When O on Se's site next to a vacancy of W in 2H-WSe2 (P63/mmc) (2H polytype, at the measured lattice, charge 0, Cs symmetry) is calculated with PBEsol (remark: the ground state's spin is unsure), the mean distance from O to 2 W neighbours (for the defect's O) is 1.952 Å.